First-principles data

Compound	Space group	Case	Theory	Remark	Result
PtPd4Cu4	I4/mmm, no. 139	(001) face, 5.6 Å film	HSEsol	doubtful: it includes the strain energy of another functional's geometry	surface energy 1.7 J m⁻²
ScCuO2	-	(11-20) film, about 10 Å thick, with Al for the outermost Sc	HSEsol	-	ionization energy 6.1 eV
Hf3AlC	Cmcm, no. 63	-	PET-OMat-S (machine-learned potential)	-	K0 138 GPa
LaPt4Ag	F-43m	-	PBEsol	-	electronic density of states near the Fermi level (within about 0.4 eV) 0.572 states/eV per atom